When the cubic BeSe(110)/tetragonal HgCdTe2(112) [zincblende (110)] interface is calculated with r2SCAN+rVV10, the work of separation W_sep is 0.211 J m⁻², the d_min (film–substrate) is 2.54 Å and the interface dipole (ID) is 0.366 eV.
We ran r2SCAN+rVV10 on the zinc-blende ZnTe(110)/tetragonal CdGeAs2(101) interface and found that its work of separation W_sep is 0.472 J m⁻², its d_min (film–substrate) is 2.37 Å and its interface dipole (ID) is 0.260 eV.
When the fcc Cu(111)/tetragonal Sn(100) interface is calculated with r2SCAN+rVV10, the work of separation W_sep is 2.07 J m⁻², the d_min (film–substrate) is 2.58 Å and the ΔΦ (Cu relative to Sn) is 0.916 eV.
We ran r2SCAN+rVV10 on Fdd2 PtF4(010) on P63mc BeO(0001)A and found that its work of separation W_sep is 2.44 J m⁻², its d_min (film–substrate) is 1.55 Å and its interface dipole (ID) is 3.94 eV.